DFT results

manganese(II) oxide (MnO) in R3m, no. 160
functional: r2SCAN
net magnetic moment μ: 0.00 μ_B/atom

Cu3 Ir1 Mg6 Rh2 in C2/m, no. 12, at 6 GPa
functional: PBEsol
average DOS within approximately ±0.4 eV of the Fermi level: 0.322 states/eV per atom

LaAlCO in P63mc
functional: HSE12s
calculated bandgap: 1.96 eV

CdSnSe2 in P4/mmm
functional: HSE06
remark: doubtful: it includes the strain energy of another functional's geometry
ΔE_mix vs. Fm-3m CdSe and Fm-3m SnSe: 17.24 meV atom⁻¹

Al2 Mg1 S1 Se1 Te2 in P1, no. 1
functional: r²SCAN+SOC
formation energy per atom: -0.97 eV per atom

MgY2HfO6 in R-3
functional: HSE06
V/N: 12.6 Å3/atom

LiAgIn2Se3S in P1
functional: PBEsol
aggregate compressional wave velocity V_P: 3.523 km/s
transverse sound velocity v_t of the polycrystalline aggregate: 1.696 km/s
elastic-constant Debye temperature T_D: 192.6 K

As1 Br1 Sr2 in R-3m, no. 166, +3.6% biaxial strain in the (0001) plane
functional: PBEsol
min. optical phonon freq. at Γ (imag. as negative): 61.53 cm-1
direction-averaged optical dielectric constant: 6.011
direction-averaged n(0): 2.452

C1 Rh1 Ti2 in P6_3/mmc, no. 194
functional: MACE-MPA-0 (machine-learned potential)
V/N: 12.8 Å3/atom

S4 Te1 Zn5 in P3m1, no. 156, -3% uniaxial strain along [1-100]
functional: HSE06
average Poisson strain: 0.854 %

Mg2 Pb3 S3 Se2 in R-3m, no. 166, +2% biaxial strain in the (10-10) plane
functional: PBEsol
min. optical phonon freq. at Γ (imag. as negative): 32.74 cm-1

OsOBr2 in Immm
functional: HSE06+D3(BJ)
remark: without LO-TO splitting
maximum zone-center phonon frequency (no LO-TO splitting): 882 cm-1

K3RbF4 in Cmmm
functional: r²SCAN+D4
formation energy per atom: -2.92 eV per atom

Ca1 Lu2 O6 Sn1 in R3, no. 146
functional: MGGAC
remark: doubtful
directionally averaged hole effective mass (harmonic mean): 4.544 m_e

TaNi6Sn in P4/mmm, on the lattice of TaPt6Sn
functional: HSE06
average DOS within approximately ±0.2 eV of the Fermi level: 0.535 states/eV per atom

S3 Se1 Zr6 in Amm2, no. 38
functional: HSE06+D3(BJ)
calculated bandgap: 0.00 eV